formula; method; work of separation [J/m²]; shortest film–substrate distance [angstrom]; interfacial dipole shift [eV]
C2/m As2Te3(001) on F-43m ZnS(100); r2SCAN+rVV10; 0.40; 2.64; -0.71